Calculated properties

Q: What does HSE06 ΔSCF on r2SCAN+rVV10 geometries give for a surface Hf atom (bonded to 4 F and O, and to O and C of the adsorbate; 0.2 Å below the adsorbate-free surface's top heavy atom) beside intact adsorbed AlMe2(OiPr) on F-terminated m-HfO$_2$($\bar{1}$11) (18.3 F nm⁻²) (at a coverage of 0.76/nm²) (remark: its lab check passed, but had no case like this; the surface is metastable, as it has a lower form; a bond of the surface opens; less sure, as electrons probably drifted into a level that the hole pulls down; less sure for a transition metal in a compound)?
A: The core-level Hf 4f7/2 binding-energy shift (relative to the substrate's own line) is 1.25 eV.